Compound & Symmetry & System & Theory & Remark & Result \\
\hline
vdW heterobilayer with MoSe$_2$ as the bottom layer and H-MoSTe as the top layer (S-Mo-Te, S at the interface) in AbA CbC registry & - & atomic planes listed from the bottom, A/B/C for anions, layers strained to share one in-plane unit cell & HSE06 on r2SCAN+rVV10 geometries & not checked against measurements & vacuum-aligned VBM at Γ (upper-side vacuum) -4.018 eV; proportion of the valence-band-edge state localised in layer 1 from the bottom 58 %; proportion of the valence-band-edge state localised in layer 2 from the bottom 42 %; conduction band edge E$_c$ at 0.56 of the Γ–K distance from the zone center, relative to the vacuum level on the upper side -3.134 eV; layer-resolved CBM weight (layer 1, numbered bottom to top) 2 %; layer-resolved CBM weight (layer 2, numbered bottom to top) 98 % \\
low-density amorphous InGaZnO$_4$ (5.53 g/cm³) & - & Zn atom (bonded to 3 O and 1 H; to 4 O without the defect; 1.77 Å from the defect) at an O vacancy holding two H (charge +2; as one H on metal and a hydroxyl; the missing O was bonded to 2 In, 1 Ga and 1 Zn; nearest metals Ga at 1.7 Å, Zn at 2.0 Å, In at 2.6 Å, In at 2.9 Å and Ga at 3.1 Å) & LAK on r2SCAN geometries & such values missed their lab check; a learned potential made the glass & ⁶⁷Zn NMR quadrupolar coupling parameter C_Q -24.7 MHz \\
polar orthorhombic (Pca21) ZrO2 & - & (001) film at +3% biaxial strain, uniform polarization reversal with the polar and spacer layers swapping roles & r2SCAN+rVV10 & - & mean anion displacement relative to the cations 0.486 angstrom; path-averaged dynamical charge of the anion -1.83 e \\
C1 Nb1 & Fm-3m, #225 & tungsten diffusion by exchange with a vacancy, on the Nb sublattice, in a pair with one Nb vacancy & optB86b-vdW on r2SCAN geometries & not checked against measurements & solute–vacancy binding energy (positive = attractive) 0.23 eV \\
wurtzite AlN & P6$_3$mc, #186 & nearest-neighbor Ga$_{\mathrm{Al}}$–H$_{\mathrm{i}}$ pair, charge +1, Cs symmetry, atom: the defect's H, with 1 N as neighbours & DFT-r2SCAN & the structure may be metastable in r2SCAN & Einstein wavenumber ν̃_E in the stiffest direction with the remaining atoms held fixed 3482 1/cm; middle principal Einstein frequency of the atom with the rest of the lattice held fixed 567 1/cm; ν̃_E (softest axis, all other atoms fixed) 514 1/cm \\
reaction acac* + HI* → Hacac* + I* on Co(0001) & - & Hacac: acetylacetone (enol), acac: acetylacetonate & harmonic transition-state theory on r2SCAN+rVV10//rev-vdW-DF2 & the same calculation in rev-vdW-DF2 missed its lab check on barriers; no saddle, as the path falls straight to the products & log10 of the forward rate constant in s⁻¹ at 200 °C, per site at unit coverages 9.6; log10 of the forward rate constant in s⁻¹ at 300 °C, per site at unit coverages 10.1; log10 of the forward rate constant in s⁻¹ at 400 °C, per site at unit coverages 10.4; base-10 logarithm of the per-site reverse rate constant in s⁻¹ at 300 °C and unit coverages 0.2 \\
Au1 Ni2 Sn4 & R-3m, #166 & at the r2SCAN equilibrium geometry & LAK + Boltzmann transport with a constant mean free path & not checked against measurements & [ρ(B) − ρ(0)]/ρ(0) (orbital, B ⊥ J, mean of three axes, Bλ = 100 T nm) 1.3 %; [ρ(B) − ρ(0)]/ρ(0) (orbital, B ⊥ J, mean of three axes, Bλ = 1000 T nm) 45 %; orbital LMR at B × MFP = 100 T nm (mean of three axes) 0.80 %; orbital LMR at B × MFP = 1000 T nm (mean of three axes) 25 % \\
breaking of the Si–O bond in the SiO$_2$ model compound Si(OSiH$_3$)(OH)$_2$-OSiH$_3$ by ethanoic acid under aqueous conditions & - & microsolvated by 3 extra waters, 1 mol/L etchant, associative route & LC-ωPBE-D3(BJ)/SMD//B3LYP-D4 & this method missed its lab check & ΔG(separated reactants → reactant complex) at 25 °C 17.2 kJ/mol; Gibbs free energy of the first transition state (Si-O bond formation) relative to the separated reactants at 25 °C 78.1 kJ/mol; ΔG of the first intermediate (adduct) vs. separated reactants at 25 °C 73.1 kJ/mol; Gibbs free energy of the second intermediate (adduct) relative to the separated reactants at 25 °C 72.1 kJ/mol; G(TS3, Si-O breaking) − ΣG(isolated reactants) at 25 °C 82.8 kJ/mol; free energy of the product complex with respect to the isolated reactants at 25 °C 50.8 kJ/mol \\
aqueous oxidation of the Si-H bond of Si(SiH3)3-H (a cluster model of silicon) by H2O2 with HCl & - & 3 additional explicit water molecules, 1 M preassociated etchant, single-step oxidation & r2SCAN-D4/SMD//B3LYP-D4 & this method missed its lab check; the change with temperature is unreliable & log10(k$_{Eyring}$/s⁻¹) per bond at 80 °C with 1 mol/L pre-associated etchant -1.1 \\
fragmentation pathway [SeO$_2$Cl$_2$]⁺ → SeOCl$_2$ + [O]⁺ (gas phase) & - & - & ωB97M-V//ωB97X-D3(BJ) & not checked against measurements & 0 K dissociation energy 4.48 eV \\
reaction C$_2$H$_2$* + O* → CHC* + OH* on the Ir(211) surface & - & - & r2SCAN+rVV10//rev-vdW-DF2 & the same calculation in rev-vdW-DF2 missed its lab check & reaction barrier referenced to the separately adsorbed reactants 2.06 eV \\
the reaction Ti(CH3CH(CH2)CH3)Br3* → Ti(CH3C(CH2)CH3)Br3* + H* on Al-terminated Al3Ti(110) & - & - & harmonic transition-state theory on r2SCAN+rVV10//rev-vdW-DF2 & the same calculation in rev-vdW-DF2 missed its lab check on barriers; may include the slab's own magnetism; further bonds break past the saddle & log10 of the forward rate constant in s⁻¹ at 200 °C 7.1; log10 of the forward rate constant in s⁻¹ at 300 °C 8.2; log10 of the forward rate constant in s⁻¹ at 400 °C 8.9; base-10 logarithm of the per-site reverse rate constant in s⁻¹ at 300 °C and unit coverages 11.3 \\